reaction MoCp(CO)2(NO)* → MoCp(CO)2* + NO* on Mo(321) precovered with 10.8 NH per nm², 1.67 nm² cell / RPBE//rev-vdW-DF2 (remark: the barrier may be far too high, as the path may not begin at the reactant's lowest pose; only an estimate, as no saddle converged; it binds differently on the clean surface; the clean surface's value is doubtful) / ETS(covered) − ETS(clean), both relative to the gas phase 5.20 eV
reaction Ir(EtCp)(cod)* → Ir(cyclo[CCH2CH2CHCHCH2CH2CH])(EtCp)* + H* on Ir(211) precovered with 5.5 H per nm², 1.82 nm² cell, cod: 1,5-cyclooctadiene / rev-vdW-DF2 (remark: this method missed its lab check on clean surfaces' barriers; the barrier may be far too high, as the path may not begin at the reactant's lowest pose; the clean surface was searched harder than the layer) / ETS(covered) − ETS(clean), both relative to the gas phase 1.80 eV
reaction RuO(EtCp)* → Ru(EtCp)* + O* on Ru(10-15) precovered with 11.8 O per nm², 1.35 nm² cell / rev-vdW-DF2 (remark: this method missed its lab check on clean surfaces' barriers; the layer rearranges into a higher form than its reference, and a lower one may exist; the search may have missed a lower arrangement of the layer; it binds differently on the clean surface) / ETS(covered) − ETS(clean), both relative to the gas phase 3.34 eV
reaction Ti(N(CH3)2)3(Cp)* → Ti(CH3NCH2)(N(CH3)2)2(Cp)* + H* on Si-terminated C54-TiSi2(111) precovered with 4.4 I per nm², 1.82 nm² cell / RPBE//rev-vdW-DF2 (remark: it binds differently on the clean surface) / ETS(covered) − ETS(clean), both relative to the gas phase 0.22 eV
the reaction HCOOH* → CHOH* + O* on Rh(111) precovered with 3.0 PF3 per nm², 1.01 nm² cell / r2SCAN+rVV10//rev-vdW-DF2 (remark: the same calculation in rev-vdW-DF2 missed its lab check on clean surfaces' barriers; the barrier may be too high, as the path starts above the reactants' lowest state; the slab's lower magnetic state isn't used; the clean surface's value is doubtful) / ETS(covered) − ETS(clean), both relative to the gas phase -0.08 eV
elementary step SiH4* → SiH3* + H* on the Si termination of Mo3Si(110) at 7.4 nm⁻² Br precoverage, 1.35 nm² cell / r2SCAN+rVV10//rev-vdW-DF2 (remark: the same calculation in rev-vdW-DF2 missed its lab check on clean surfaces' barriers; it binds differently on the clean surface) / ETS(covered) − ETS(clean), both relative to the gas phase 1.74 eV